Simulation summary

Ge$_2$SSe$_3$Sn$_2$ (space group No. 166) | PBE | G$_{Hill}$ 36.11 GPa | E$_{VRH}$ 88.60 GPa | c$_{11}$ 97.31 GPa | c$_{12}$ 25.02 GPa | c$_{13}$ 38.28 GPa | c$_{33}$ 88.92 GPa